First-principles data

Formula; Case; Method; Remark; Result
sphalerite-type AlN with Mg and Mo occupying 25% and 8.33% of the cation sublattice, respectively; relaxed lattice parameters and positions (zero stress), one Al32Mg12Mo4N48 SQS, no configurational averaging; r2SCAN+rVV10; -; "effective coordination number of Al 3.8; mean bond length of Al 1.893 Å; effective coordination number of Mg 3.8; mean bond length of Mg 2.045 Å; effective coordination number of Mo 4.0; mean bond length of Mo 1.864 Å"
Al0.75Sc0.25N with 12.5% cation-site Si doping compensated by 4.17% cation-site vacancies in the layered-hexagonal (h-BN-type) phase, layers held planar; relaxed lattice parameters and positions (zero stress), one Al28Sc12Si6N48 SQS, no configurational averaging; r2SCAN+rVV10; -; "effective coordination number of Al 4.4; mean bond length of Al 1.953 Å; effective coordination number of Si 3.8; mean bond length of Si 1.791 Å; effective coordination number of Sc 4.8; mean bond length of Sc 2.099 Å"
cubic rocksalt (B1) Al0.67Sc0.33N with 8.33% lutetium substitution on the cation sublattice; relaxed lattice parameters and positions (zero stress), one Al28Sc16Lu4N48 SQS, no configurational averaging; r2SCAN+rVV10; -; "effective coordination number of Al 5.8; mean bond length of Al 2.087 Å; effective coordination number of Sc 5.9; mean bond length of Sc 2.178 Å; effective coordination number of Lu 5.9; mean bond length of Lu 2.226 Å"
Hf0.5Zr0.5O2 in the polar orthorhombic Pca2_1 structure with Al replacing 6.25% and Sc replacing 6.25% of the cations, charge-balanced by vacancies on 3.12% of the O sites; relaxed lattice parameters and positions (zero stress), one Hf14Zr14Al2Sc2O62 SQS, no configurational averaging; r2SCAN+rVV10; a more distorted form of the stress-free polar phase is lower; "effective coordination number of Al 5.0; mean bond length of Al 1.904 Å; effective coordination number of Hf 6.6; mean bond length of Hf 2.123 Å; effective coordination number of Zr 6.5; mean bond length of Zr 2.134 Å"
cubic rocksalt (B1) Al0.75Sc0.25N with 8.33% boron substitution on the cation sublattice; relaxed lattice parameters and positions (zero stress), one Al32Sc12B4N48 SQS, no configurational averaging; r2SCAN+rVV10; -; "effective coordination number of Al 5.6; mean bond length of Al 2.040 Å; effective coordination number of Sc 5.8; mean bond length of Sc 2.161 Å; effective coordination number of B 3.0; mean bond length of B 1.498 Å"
HfO2 in the polar orthorhombic Pca2_1 structure with Al replacing 3.12% and Gd replacing 3.12% of the cations, charge-balanced by vacancies on 1.56% of the O sites; relaxed lattice parameters and positions (zero stress), one Hf30AlGdO63 SQS, no configurational averaging; r2SCAN+rVV10; -; "effective coordination number of Al 4.9; mean bond length of Al 1.882 Å; effective coordination number of Hf 6.6; mean bond length of Hf 2.126 Å; effective coordination number of Gd 6.8; mean bond length of Gd 2.285 Å"
Y-doped wurtzite Al0.75Sc0.25N with Y on 8.33% of cation sites; (0001) layer biaxially strained by 0%, one Al32Sc12Y4N48 quasirandom cell, no configurational averaging; r2SCAN+rVV10; -; "effective coordination number of Al 4.0; mean bond length of Al 1.910 Å; effective coordination number of Y 4.1; mean bond length of Y 2.205 Å; effective coordination number of Sc 4.0; mean bond length of Sc 2.086 Å"
Al0.67Sc0.33N in the sodium chloride structure with Mg occupying 12.5% of the cation positions and 4.17% of the N positions left vacant to balance the charge; relaxed lattice parameters and positions (zero stress), one Al26Sc16Mg6N46 SQS, no configurational averaging; r2SCAN+rVV10; -; "effective coordination number of Al 5.4; mean bond length of Al 2.047 Å; effective coordination number of Sc 5.7; mean bond length of Sc 2.173 Å; effective coordination number of Mg 5.3; mean bond length of Mg 2.153 Å"
Y-doped layered hexagonal Al0.67Sc0.33N (12.5% of cation sites, layers held flat); relaxed lattice parameters and positions (zero stress), one Al26Sc16Y6N48 SQS, no configurational averaging; r2SCAN+rVV10; -; "effective coordination number of Al 4.3; mean bond length of Al 1.984 Å; effective coordination number of Sc 4.8; mean bond length of Sc 2.133 Å; effective coordination number of Y 4.9; mean bond length of Y 2.244 Å"
rock salt AlN with Zn on 4.17% of the cation sites and Si on 4.17% of the cation sites; stress-free, one quasi-random Al44Zn2Si2N48 cell; r2SCAN+rVV10; -; "effective coordination number of Al 6.0; mean bond length of Al 2.018 Å; effective coordination number of Si 6.0; mean bond length of Si 1.938 Å; effective coordination number of Zn 6.0; mean bond length of Zn 2.115 Å"
B-doped layered hexagonal AlN (4.17% of cation sites, layers held flat); pinned to the wurtzite polymorph's (0001) surface mesh, biaxial in-plane strain of -3%, cation disorder from a single Al46B2N48 SQS; r2SCAN+rVV10; -; "effective coordination number of Al 3.2; mean bond length of Al 1.758 Å; effective coordination number of B 3.0; mean bond length of B 1.443 Å; effective coordination number of N 3.1; mean bond length of N 1.730 Å"
HfO2 (Pbcn, SG 60) with aluminum at 6.25% of cation sites, charge neutrality being kept by oxygen vacancies at 1.56% of oxygen sites; -2% biaxial strain relative to the polar phase's (001) plane, lowest-energy orientation for this phase, one Hf30Al2O63 SQS cell; r2SCAN+rVV10; -; "effective coordination number of Al 5.4; mean bond length of Al 1.901 Å; effective coordination number of Hf 5.7; mean bond length of Hf 2.073 Å; effective coordination number of O 2.9; mean bond length of O 2.060 Å"